* Sc2BiO (P4/nmm): r2SCAN+rVV10 largest atomic magnetic moment 0.64 μB, magnetization 0.14 T, magnitude of the spin polarization at the Fermi level 76 %, E(lowest non-FM order) − E(FM) 7 meV per magnetic atom
* Pb2O3 (P21/c): HSE06 theoretical minimum vertical gap between the valence and conduction bands 2.18 eV, theoretical E_g (with SOC) 1.99 eV
* Hf5NbN6 (No. 12): PBEsol compression modulus 290 GPa
* (001)-oriented Ba2VO4 surface (No. 14): r2SCAN ionization potential (IP) 1.1 eV
* (010)-oriented NbGaGe surface (No. 63): r2SCAN molecular N2 adsorption energy (DFT, r2SCAN) -0.35 eV
* HfTaN (No. 156): r2SCAN compression modulus 245 GPa
* Tm2GeTe (No. 166): r2SCAN (remark: 4f levels left out) theoretical band gap E_g 0.0 eV
* CaCoOS (No. 186), along: 2 1 0: r2SCAN+rVV10 ideal tensile strength (ITS) 16.4 GPa, critical strain at the ideal tensile strength 26 %
* TiRh8 (I4/mmm), (301) surface: r2SCAN (remark: on (301), C next to Rh, H to Rh and Ti) energy of dissociatively adsorbed CH4 with adjacent fragments, using the r²SCAN functional -0.41 eV
* Ti9O2N4 (No. 12): r2SCAN mass per unit volume 5.10 g/cm^3, energy relative to competing phases 43 meV per atom, cohesive energy E_c 6.30 eV/atom, density of states at the Fermi energy 0.55 per eV per atom
* (100)-oriented Sr15PbCo8Nb8O48 surface (No. 216), spin-unpolarized: r2SCAN+U surface energy per unit area 1.3 J m-2
* Y5SnS4 (No. 87): r2SCAN+rVV10 mass per unit volume 5.04 g/cm^3, energy relative to competing phases 47 meV per atom, cohesive energy E_c 5.75 eV/atom, density of states at the Fermi energy 0.35 per eV per atom
* (0001)-oriented MgTi2Ir3 surface (No. 164): r2SCAN surface energy per unit area 1.9 J m-2
* (100)-oriented monoclinic Ga2O3 surface: r2SCAN+rVV10 surface energy per unit area 0.9 J m-2
* (101)-oriented LaNi2P2 surface (No. 139), spin-unpolarized: PBEsol electron work function 4.6 eV
* CaPd3As2 (C2/m): r2SCAN V/N 18 Å³/atom
* (13-41)-oriented W7Mo surface (No. 166): r2SCAN electron work function 4.3 eV
* CaMn16Cr7O32 (No. 1): HSE06 (remark: the magnetic order is undecided) largest atomic magnetic moment 4.07 μB, magnetization 0.08 T, E(lowest non-FM order) − E(FM) -39 meV per magnetic atom
* Ho2C2Se (No. 15): r2SCAN formation energy from the elements -1.1 eV/atom
* V5Te4 (C2/m): r2SCAN largest atomic magnetic moment 2.29 μB, magnetization 0.17 T, magnitude of the spin polarization at the Fermi level 44 %
* chalcopyrite Ga2SbAs: HSE06 theoretical band gap E_g 1.1 eV; vs measured: GaAs0.5Sb0.5 (alloy, F-43m): band gap = 0.81 eV
* TiV5C4 (No. 12): PBEsol modulus of elasticity in shear 122 GPa, Young's modulus 312 GPa
* Ba2Sc2O5 (No. 55): HSE06 theoretical minimum vertical gap between the valence and conduction bands 4.34 eV
* Zn2AuAlS4 (No. 121): PBEsol V/N 20 Å³/atom
* (100)-oriented GeSi15F64 surface (No. 215): r2SCAN surface energy per unit area 0.1 J m-2
* MnIr3 (No. 139): r2SCAN magnetic moment per atom 0.0 Bohr magnetons per atom
* Ca3MgV12O32 (No. 12): HSE06 (remark: the magnetic order is undecided) magnetic moment per atom 0.1 Bohr magnetons per atom
* Ba4Hf3O10 (No. 139): HSE06 theoretical minimum vertical gap between the valence and conduction bands 5.29 eV, mass per unit volume 7.88 g/cm^3, energy relative to competing phases 0 meV per atom
* ZnS (No. 186): r2SCAN+rVV10 modulus of elasticity in shear 35 GPa, Young's modulus 93 GPa; vs measured: ZnS (cubic, F-43m): shear modulus = 31.5 GPa; ZnS (phase not stated): Young's modulus = 74 GPa (CVD)
* TiSn4O10 (No. 2): HSE06 theoretical band gap E_g 3.7 eV
* Sb4As2S3 (P-3m1): HSE06+D3 theoretical minimum vertical gap between the valence and conduction bands 0.51 eV, theoretical E_g (with SOC) 0.18 eV, mass per unit volume 5.89 g/cm^3, energy relative to competing phases 117 meV per atom
* Hf(CN2)2 (No. 60), Ga-for-Hf substitution: the study of a defect (r2SCAN, along one configuration coordinate) full width at half maximum of the defect emission at room temperature 0.61 eV, defect Huang-Rhys factor S 11.0